Simulation summary

At the r2SCAN+U and HSE06 level, CdO14P4V2 (P-1) shows an electronic contribution to the dielectric constant of 3.05, an ionic contribution to the dielectric constant of 6.94, an optical index n of 1.75, a double refraction of 0.090, an optical reflectivity at photon energies below E_g of 0.074 and an α_el of 24.2 Å³ per formula unit.
According to r2SCAN, Ho3O6Sc (R-3) has an electronic contribution to the dielectric constant of 3.87, an ionic contribution to the dielectric constant of 8.80, an optical index n of 1.97, a double refraction of 0.020, an optical reflectivity at photon energies below E_g of 0.106 and an α_el of 16.1 Å³ per formula unit.
At the HSE06 level, HfO6SnSr2 (P21/c) shows an electronic contribution to the dielectric constant of 3.77, an optical index n of 1.94, a double refraction of 0.008, an optical reflectivity at photon energies below E_g of 0.103 and an α_el of 15.4 Å³ per formula unit.
According to r2SCAN and HSE06, CuO8W2Zn (P1) has an electronic contribution to the dielectric constant of 4.70, an ionic contribution to the dielectric constant of 11.5, an optical index n of 2.17, a double refraction of 0.206, an optical reflectivity at photon energies below E_g of 0.136 and an α_el of 17.5 Å³ per formula unit.
According to r2SCAN, CaP6N12H4 (Cmce) has an electronic contribution to the dielectric constant of 3.70, an ionic contribution to the dielectric constant of 4.57, an optical index n of 1.92, a double refraction of 0.070, an optical reflectivity at photon energies below E_g of 0.100 and an α_el of 26.7 Å³ per formula unit.
According to r2SCAN+U and HSE06, monoclinic double perovskite CrO6SbSr2 (C2/m) has an electronic contribution to the dielectric constant of 4.03, an ionic contribution to the dielectric constant of 11.7, an optical index n of 2.01, a double refraction of 0.012, an optical reflectivity at photon energies below E_g of 0.112 and an α_el of 14.7 Å³ per formula unit.
At the r2SCAN and r2SCAN+rVV10 level, AgSe8Y5 (F-43m) shows an electronic contribution to the dielectric constant of 6.04, an ionic contribution to the dielectric constant of 5.89, an optical index n of 2.46, a double refraction of 0.000, an optical reflectivity at photon energies below E_g of 0.178 and an α_el of 60.8 Å³ per formula unit.
At the r2SCAN+U and HSE06 level, CaF6MgNi (P-31c) shows an electronic contribution to the dielectric constant of 2.07, an ionic contribution to the dielectric constant of 3.57, an optical index n of 1.44, a double refraction of 0.018, an optical reflectivity at photon energies below E_g of 0.032 and an α_el of 7.10 Å³ per formula unit.
At the HSE06 level, B2Ca2GeO7 (P-421m) shows an electronic contribution to the dielectric constant of 3.01, an optical index n of 1.74, a double refraction of 0.032, an optical reflectivity at photon energies below E_g of 0.072 and an α_el of 12.1 Å³ per formula unit.
According to r2SCAN+U and HSE06, melilite-type CoK2O7V2 has an electronic contribution to the dielectric constant of 2.98, an ionic contribution to the dielectric constant of 3.50, an optical index n of 1.73, a double refraction of 0.188, an optical reflectivity at photon energies below E_g of 0.071 and an α_el of 18.9 Å³ per formula unit.
At the r2SCAN+rVV10 and HSE06 level, Cs2CoSe2 (Ibam) shows an electronic contribution to the dielectric constant of 4.20, an ionic contribution to the dielectric constant of 3.09, an optical index n of 2.05, a double refraction of 0.241, an optical reflectivity at photon energies below E_g of 0.118 and an α_el of 21.1 Å³ per formula unit.
At the r2SCAN level, Cd2MgO3 (Cc) shows an electronic contribution to the dielectric constant of 4.46, an ionic contribution to the dielectric constant of 4.25, an optical index n of 2.11, a double refraction of 0.015, an optical reflectivity at photon energies below E_g of 0.128 and an α_el of 11.2 Å³ per formula unit.
At the HSE06 level, Cs2KBiF6 (Fm-3m) shows an electronic contribution to the dielectric constant of 2.24, an optical index n of 1.50, a double refraction of 0.000, an optical reflectivity at photon energies below E_g of 0.039 and an α_el of 15.4 Å³ per formula unit.
According to r2SCAN, Bi2CaO5 (Pbca) has an electronic contribution to the dielectric constant of 5.03, an ionic contribution to the dielectric constant of 11.8, an optical index n of 2.24, a double refraction of 0.109, an optical reflectivity at photon energies below E_g of 0.147 and an α_el of 16.8 Å³ per formula unit.
At the r2SCAN level, YScS3 (Pnma) shows an electronic contribution to the dielectric constant of 7.19, an ionic contribution to the dielectric constant of 13.1, an optical index n of 2.68, a double refraction of 0.082, an optical reflectivity at photon energies below E_g of 0.209 and an α_el of 17.1 Å³ per formula unit.
According to r2SCAN, BaF6Ge2 (C2/c) has an electronic contribution to the dielectric constant of 2.52, an ionic contribution to the dielectric constant of 4.80, an optical index n of 1.59, a double refraction of 0.033, an optical reflectivity at photon energies below E_g of 0.051 and an α_el of 12.8 Å³ per formula unit.